Computed values

Q: What does PBEsol give for tetragonal Co4PtAl5 in P4/mmm (under +3.38% shear between [110] and [001])?
A: The density of electronic states g(E) within roughly 0.2 eV on either side of the Fermi level is 0.346 states/eV per atom, the energy difference ΔE with respect to the unstrained lattice is 5.319 meV atom⁻¹ and the stress in shear is 4.259 GPa.

Q: What does r2SCAN give for rhombohedral Be3Hg2SSe4 in R3m?
A: The heat of formation is -0.57 eV per atom.

Task: estimate the mBJ result for monoclinic ordered Mg0.75Hg0.25O in C2/m.
Answer: hole effective mass (harmonic mean over directions) 1.380 m_0

Q: What does r2SCAN give for NbV2CN2 in Amm2?
A: The cell volume per atom is 9.5 Å³/atom.

Q: What does PBEsol give for Ti2N2O in I4/mmm?
A: The C33 is 257.2 GPa, the C44 is 28.48 GPa, the ν_VRH is 0.385, the polycrystalline P-wave velocity is 8.488 km/s, the v_t (polycrystal) is 3.672 km/s and the Debye characteristic temperature from elastic data is 513.2 K.

Task: estimate the N12 result for tetragonal ordered Si1.5Ge0.5C in I-4m2 (biaxial ε_∥ = -1.5%, (100) plane).
Answer: density of electronic states g(E) within roughly 0.2 eV on either side of the Fermi level 0.183 states/eV per atom, energy difference ΔE with respect to the unstrained lattice 5.676 meV atom⁻¹ and ⟨σ_∥⟩ (tension positive) -4.000 GPa

Q: What does SevenNet-0 (machine-learned potential) give for AgInTeSe in I212121?
A: The maximum zone-centre phonon frequency ω_max of the modelled cell is 173.3 cm^-1 and the excess enthalpy over a mechanical mixture of I-42d AgInTe2 and I-42d AgInSe2 is 6.267 meV atom⁻¹.

Q: What does r²SCAN+D4 give for tetragonal ordered InP0.6Sb0.4 in I-4m2?
A: The cell volume per atom is 29.0 Å³/atom.

Task: estimate the PBEsol result for rhombohedral LaSr4 in R-3m (remark: doubtful).
Answer: resistivity ρ at 300 K 82.1 uOhm cm

Task: estimate the HISS result for Mg5ZnS2Te4 in Cm.
Answer: hole effective mass (harmonic mean over directions) 0.649 m_0, polycrystalline shear modulus in the Voigt-Reuss-Hill approximation 17.77 GPa, Hill-averaged Young's modulus 47.26 GPa, maximum zone-centre phonon frequency ω_max of the modelled cell 340.1 cm^-1, excess enthalpy over a mechanical mixture of Imm2 Zn3STe2 and Imm2 Mg3STe2 20.05 meV atom⁻¹ and ν_VRH 0.330

Q: What does PBEsol give for Be2SnSiAs4 in I-4 (-0.8% biaxial strain in the (110) plane) (remark: without LO-TO splitting)?
A: The highest optical phonon frequency at Γ is 574 cm^-1.

Task: estimate the r2SCAN result for monoclinic ordered Ga0.75Al0.25As0.25Sb0.75 in Cm.
Answer: heat of formation -0.28 eV per atom

Task: estimate the MACE-MPA-0 (machine-learned potential) result for Hf3Rh3Ni2B in P-62m.
Answer: polycrystalline shear modulus in the Voigt-Reuss-Hill approximation 69.45 GPa, Hill-averaged Young's modulus 185.6 GPa, C11 307.1 GPa, C12 151.9 GPa, C13 142.8 GPa and C33 231.1 GPa

Q: What does PBE0 give for arsenopyrite-type FeAsTe?
A: The lowest optical-branch frequency at the BZ center (negative for an imaginary mode) is 108.2 cm^-1.

Q: What does LDA give for tetragonal Zr2HfGa5 in I4mm?
A: The cell volume per atom is 16.9 Å³/atom.

Q: What does MS1 give for A15 Mo3Al in Pm-3n?
A: The cell volume per atom is 15.1 Å³/atom.

Q: What does LDA give for eta-AuSn4 in Ccce (biaxial ε_∥ = -0.8%, (010) plane)?
A: The computed energy gap is 0.00 eV.

Q: What does PBEsol give for AuPdSn in P4/nmm?
A: The cell volume per atom is 18.5 Å³/atom.

Task: estimate the r2SCAN result for tetragonal FrCsAt2 in P4/mmm (+1.6% biaxial strain parallel to (001), zero out-of-plane strain).
Answer: lowest optical-branch frequency at the BZ center (negative for an imaginary mode) 26.39 cm^-1, mean electronic dielectric constant ε_∞ 3.373, n_avg (long-wavelength limit, mean over directions) 1.837 and extraordinary minus ordinary refractive index -0.001

Task: estimate the r²SCAN+D3(BJ) result for monoclinic MgGeO3 in P2_1/m (biaxial ε_∥ = +1.2%, (001) plane).
Answer: lowest optical-branch frequency at the BZ center (negative for an imaginary mode) 89.11 cm^-1

Q: What does TASK give for monoclinic Zn3PCl2I in Pm?
A: The hole effective mass (harmonic mean over directions) is 0.459 m_0.

Q: What does PBEsol give for triclinic In3Ga2AlP2As4 in P1?
A: The hole effective mass (harmonic mean over directions) is 0.135 m_0, the polycrystalline shear modulus in the Voigt-Reuss-Hill approximation is 34.54 GPa, the Hill-averaged Young's modulus is 88.21 GPa, the maximum zone-centre phonon frequency ω_max of the modelled cell is 389.3 cm^-1, the excess enthalpy over a mechanical mixture of R3 Ga5AlP2As4 and R3 In5AlP2As4 is 7.358 meV atom⁻¹ and the ν_VRH is 0.277.

Q: What does r²SCAN+D3(BJ) give for HgI2 in Cmc21 (at 0.5 GPa) (remark: without LO-TO splitting)?
A: The highest optical phonon frequency at Γ is 195 cm^-1.
Measurements on HgI2 (red, P42/nmc) at ambient pressure find a highest zone-centre phonon of 144 cm⁻¹ (single crystal, B1g mode; some weaker modes not observed, Raman).

Task: estimate the MACE-MPA-0 (machine-learned potential) result for hexagonal Ta4GaC2P in P-6m2.
Answer: heat of formation -0.64 eV per atom